Computed values

formula & system & functional & remark & Arrhenius activation energy of molecular desorption at 250 °C [eV] & decadic logarithm of the molecular desorption rate constant in s⁻¹ at 150 °C & decadic logarithm of the molecular desorption rate constant in s⁻¹ at 250 °C & decadic logarithm of the molecular desorption rate constant in s⁻¹ at 350 °C \\
\hline
amorphous HfO$_{2}$ with no terminating surface groups & tetrakis(dimethylamido)hafnium adsorbed on a full inhibitor layer of aniline (bound by aniline → C6H6N* + H*; 1.7 per nm²), less one molecule per cell,, in-plane cell area 1.19 nm² & transition-state theory on HSE06-D3(BJ)//r2SCAN+rVV10 & not checked against measurements; one patch of a glass that a learned potential made; the reference layer relaxed to a lower form; with estimated vibrations & 3.23 & -15.5 & -8.1 & -3.2 \\